Calculated properties

formula  space group  system  functional  remark  result
gas-phase reaction TaCl4(NC4H8) → TaCl4 + NC4H8  -  NC4H8: pyrrolidino  a collision-limit estimate on PBE0-D3(BJ)  not checked against measurements  upper limit of log10 k∞ (k∞ in s⁻¹) at 200 °C -13.5; upper limit of log10 k∞ (k∞ in s⁻¹) at 300 °C -7.7; upper limit of log10 k∞ (k∞ in s⁻¹) at 400 °C -3.6
cubic NiAl  Pm$\bar{3}$m  Mn at the Ni position ($\mathrm{Mn_{Ni}}$), Δμ$_{i}$ ≤ 0 and vacancy E$_{f}$ ≥ 0 as the only bounds on the rich limits, no limits from other compounds  r2SCAN meta-GGA  not checked against measurements  solution energy of Mn under Ni-rich conditions, relative to bulk Mn 1.20 eV; solution energy of Mn under Al-rich conditions, relative to bulk Mn 0.14 eV
ZrO$_{2}$:Mn (Pca2₁, 9.38% cation-site substitution, 4.69% of O sites vacant for charge balance)  -  zero external stress, one Zr$_{29}$Mn$_{3}$O$_{61}$ SQS supercell, one domain, index 1 for the long axis and 3 for the polar axis, pointing along P relative to fluorite  r2SCAN+rVV10  not checked against measurements; a more distorted form of the stress-free polar phase is lower  elastic stiffness constant C$_{44}$ 62 GPa; elastic stiffness constant C$_{55}$ 68 GPa; elastic stiffness constant C$_{66}$ 83 GPa
monoclinic InGaZnO$_{4}$  P2/m  vacancy on the Ga sublattice ($\mathrm{V_{Ga}}$), Ga and Zn ordered in rows, charge 0, spin 1/2, about C1 symmetry, nucleus: Zn with 5 O at 1.95 to 2.24 Å, 2.94 Å from the atom with the most spin  r2SCAN on HSE06 geometries  the state is in doubt  zinc-67 nuclear quadrupole coupling constant (NQCC) 18.8 MHz; site spin magnetisation (Voronoi-cell integration) 0.003 electrons
CH$_{2}$CCH$_{2}$ adsorbed at the Si-terminated (011) face of MnP-structured RhSi, with axes b < a < c  -  -  detailed balance with unit sticking on r2SCAN+rVV10//rev-vdW-DF2  the same calculation in rev-vdW-DF2 missed its lab check on binding energies  common logarithm of the desorption rate coefficient k$_{des}$ in s⁻¹ at 200 °C -3.0; common logarithm of the desorption rate coefficient k$_{des}$ in s⁻¹ at 300 °C 0.7; common logarithm of the desorption rate coefficient k$_{des}$ in s⁻¹ at 400 °C 3.2
HF$_{2}$⁻ attack on cluster-modeled low-k organosilicate (Si(CH$_{3}$)$_{3}$-OH) in water with Si-O bond rupture  -  1 M etchant, +3 explicit H2O, direct reaction, no adduct formed  ωB97M-V/SMD//B3LYP-D4  this method missed its lab check  complexation free energy at 25 °C (reactant complex minus separated reactants) 20.7 kJ/mol; ΔG‡ relative to separated reactants (Si-F forming, Si-O breaking, H transfer, 25 °C) 77.4 kJ/mol; ΔG$_{PC}$ relative to isolated reactants (T = 25 °C) 18.2 kJ/mol
CrB-type SrGe  Cmcm  r2SCAN structure, axes c < a < b  HSE06 hybrid DFT  -  (ρ₀λ)_a, constant mean free path 44.3 ×10⁻¹⁶ Ω m²; (ρ₀λ)_b, constant mean free path 98.3 ×10⁻¹⁶ Ω m²; (ρ₀λ)_c, constant mean free path 27.7 ×10⁻¹⁶ Ω m²; resistivity-mean free path product ρλ in the constant-λ approximation (from the orientationally averaged conductivity) 43.6 ×10⁻¹⁶ Ω m²
O interstitial at the asymmetric Σ75 (3 $\bar{4}$ 0)/(2 $\bar{1}$1 10) grain boundary in fcc Cu (misorientation 52.2°)  -  rank 87 among 96 sites, lowest MLIP energy first, solute density 1.04 nm⁻²  r2SCAN meta-GGA  -  shortest oxygen-copper distance 1.94 Å; Bader charge on the oxygen solute -1.16 e; volume of the O solute's Voronoi cell 7.9 Å^3
I elimination from adsorbed cyclo[CH(SiI$_{2}$)CHCHCHCH] to adsorbed cyclo[CH(SiI)CHCHCHCH] plus adsorbed I on the Si-terminated TaSi$_{2}$(10$\bar{1}$2) surface  -  -  rev-vdW-DF2  not checked against measurements; the surface itself rearranges  ΔE$_{rxn}$ (species adsorbed separately) -0.46 eV
the Σ9 (114)[1-10] symmetric tilt grain boundary in diamond-cubic Ge  -  -  GGA-PBEsol  not checked against measurements; a lower structure may exist; may depend on the cell's size; the boundary is a wide layer  grain boundary formation energy 0.296 J/m^2
amorphous mixed oxide of indium, gallium and zinc in the atomic proportions 1:3:2  -  Ga atom (bonded to 4 O; 2.71 Å from the defect) at an O vacancy holding two H (charge 0; as two H on metals; the missing O was bonded to 1 In, 1 Ga and 2 Zn; nearest metals Zn at 1.7 Å, Ga at 1.9 Å, Zn at 2.3 Å, In at 2.4 Å and Zn at 3.5 Å)  r2SCAN meta-GGA  not checked against measurements; a learned potential made the glass; with the core hole its sign may differ  initial-state Ga 1s core-level binding energy shift relative to the Ga average in the defect-free film 0.27 eV; initial-state chemical shift of the Ga 1s XPS binding energy from the same atom's defect-free value 0.00 eV
gas-phase reaction GeCl3(OtBu) → GeCl2(OtBu) + Cl  -  -  PBE0-D3(BJ)  -  R(Ge-Cl_LG) in the reactant, LG = leaving group 2.130 Å; overall Wiberg-Mayer bond order between the leaving ligand and the rest of the complex 0.85; k$_{rel}$ (relaxed force constant) of the bond undergoing dissociation 254 N/m; net charge on the dissociating ligand in the undissociated reactant from Bader analysis -0.53 e; electronic dissociation energy to unrelaxed fragments 383 kJ/mol
CoCl$_{2}$ (10$\bar{1}$4) with one CoCl$_{2}$ unit added  -  reaction Co(CH3)* + Cl* + CH4(g) → Co(CH3)2* + HCl(g) at the added Co atom (originally bonded to 4 Cl), simulation cell with a 1.49 nm² cross-section parallel to the surface  RPBE//r2SCAN+rVV10  not checked against measurements; another spin state is close in energy; its electronic state is in doubt  reaction energy for uptake of the ligand 1.13 eV
the gas-phase dissociative electron attachment e⁻ + ZnHCl → ZnH + Cl⁻  -  -  CCSD(T)//ωB97X-D3(BJ)  not checked against measurements  thermochemical onset at 0 K 1.18 eV
otherwise adsorbate-free GaN(10$\bar{1}$0) surface  -  reaction CH3* + H* → CH4(g) (recombinative desorption) at two top atoms that surface each other across a trough (Ga-CH3 and N-H), cell cross-section 1.32 nm² parallel to the surface  HSE06-D3(BJ)//r2SCAN+rVV10  not checked against measurements  ΔE$_{rxn}$ (separated products) 1.18 eV; reaction energy, final state = products on the surface before desorption 0.88 eV; desorption energy of the volatile product 0.30 eV
the reaction Ti(NH)F2* → Ti(NH)F* + F* on N/Ti-terminated TiN(100)  -  -  harmonic transition-state theory on r2SCAN+rVV10//rev-vdW-DF2  the same calculation in rev-vdW-DF2 missed its lab check on barriers  log10(k$_{1}$/s⁻¹), forward step, T = 200 °C -7.0; log10(k$_{1}$/s⁻¹), forward step, T = 300 °C -3.6; log10(k$_{1}$/s⁻¹), forward step, T = 400 °C -1.2; log10(k$_{rev}$/s⁻¹) at 300 °C, per site at unit coverages 3.3